Computed values

Formula & System & Method & Shortest Co-Co bond distance [angstrom] & Longest Co–Co bond [angstrom] & Length of the Co-O bond to the adsorbed species [angstrom] \\
\hline
uncovered (0001) face of cobalt & surface Co atom (bonded to 9 Co, and to O of the adsorbate; 0.1 Å above the adsorbate-free surface's top heavy atom; one of 3 alike) beside intact adsorbed CF3COOH, areal coverage of 1.19 per square nanometer & r2SCAN+rVV10 & 2.44 & 2.54 & 2.08 \\